DFT results

PBEsol run on Y10FeNiTe8 (No. 83) (remark: doubtful: the cell and its end members may not have kept one structure) finished: formation energy referenced to the I4/m phases of Y5NiTe4 and Y5FeTe4 = 3.085 meV atom⁻¹